compound  system  theory  remark  net Rh gain per ALD cycle at a substrate temperature of 100 °C [atoms/nm²]  net Rh gain per ALD cycle at a substrate temperature of 200 °C [atoms/nm²]  net Rh gain per ALD cycle at a substrate temperature of 300 °C [atoms/nm²]
thermal ALD cycle [RhCl(PF3)2]2/purge/CH3OH/purge for Rh growth on Rh(111)  doses: 10 Pa for 2 s then 100 Pa for 10 s, with 5 s purges  a mean-field microkinetic model on optB88-vdW//rev-vdW-DF2 (worse than guessing on published processes)  this model missed its lab check; no growth of Rh; that may be false, as this functional puts deposition too far uphill  0.00  0.00  0.027